Calculated properties

[DD-r²SCANH with spin-orbit coupling] Mg3 O8 Ta2 [C2/c, monoclinic]: calculated VBM–CBM gap = 7.71 eV
[r²SCANh] Bi8 Br4 Os1 S16 Sb3 [P-1, triclinic]: D_calc = 6.26 g cm⁻³, E_compound − E_competing phases = 78 meV atom⁻¹
[HSE] As1 Be1 Ca2 P1 [Cmc21, orthorhombic]: calculated VBM–CBM gap = 0.29 eV
[a search for hops corrected in HSE06 (with a learned potential, which alone relaxed some or all structures)] LiCdVO4 [Cmcm], ion: Cu, by: interstitial, directions: 1: HSE06 diffusion barrier for interstitial copper along the most favourable path = 0.33 eV
[HSE] In1 Rb1 Te2 [I4/mcm, tetragonal]: calculated VBM–CBM gap = 1.94 eV
[r²SCAN] Nb3 O1 (10-14) [R-3c, rhombohedral]: E_vac − EF = 3.63 eV
[r²SCAN] CuInSnS4 [Imma]: ΔEf = -0.60 eV/atom
[r²SCAN+D4] P2 Pr3 (131) [C2/m, monoclinic]: E_vac − EF = 3.03 eV
[r²SCAN] Mg3 O6 Ru1 (10-10) [R-3, rhombohedral]: γ_surf = 1.14 J/m2
[r²SCAN] Fe6 Ge4 Zr1 [R-3m, rhombohedral]: atomic volume = 13.7 Å³/atom
[r²SCAN] Zr5Tl2C3 [R-3m], (01-12) surface: γ_surf = 1.77 J/m2
[r²SCAN+rVV10] Be1 O3 Sr2 (021) [Cmce, orthorhombic] (remark: perhaps lowered by a distortion): γ_surf = 1.04 J/m2
[r²SCAN+U+rVV10] perovskite yttrium scandate (121): γ_surf = 1.56 J/m2
[r²SCAN] D022-TiGa3 [I4/mmm], (110) surface: γ_surf = 1.45 J/m2
[r²SCAN+rVV10] ordered ZnTe0.125Se0.875 [F-43m, cubic]: ΔEf = -0.78 eV/atom
[r²SCAN+rVV10] olivine-type Mg2SiS4, no spin: atomic volume = 19.8 Å³/atom
[r²SCAN] Sc2RuTl [P4/mmm]: shear modulus G = 50 GPa, Young's modulus (Y) = 127 GPa
[r²SCAN] Ge1 Ir1 Ti1 [Pnma, orthorhombic]: elongation of the equilibrium morphology = 1.03, particle flatness (Wulff model) = 1.1, percentage of total facet area from the dominant form in the equilibrium morphology = 39 %, average surface energy γ_avg of the Wulff particle = 1.71 J/m2, formation energy E_f of 5 nm NPs = -0.569 eV/atom, sphericity Ψ of the equilibrium particle shape = 0.94
[G0W0 with spin-orbit coupling] Ca1 Hg1 O2 [R-3m, rhombohedral]: calculated VBM–CBM gap = 4.31 eV
[r²SCAN] Gd5 O12 Y3 [I212121, orthorhombic]: calculated VBM–CBM gap = 4.12 eV
[r²SCAN] B2 Fe1 V2 (201) [P4/mbm, tetragonal]: r²SCAN adsorption energy E_ads of molecularly adsorbed H2O = -0.89 eV
[HSE] SrNb2O4 [Pbcm]: calculated minimum direct band gap = 2.22 eV, calculated electronic band gap Eg with SOC included = 1.89 eV
[r²SCAN] Cu1 Ga2 Ta1 [P4/mmm, tetragonal]: mean energy for a set of vacant lattice sites = 0.82 eV
[HSE] Ca3 Nb2 O8 [I41/a, tetragonal]: atomic volume = 13.1 Å³/atom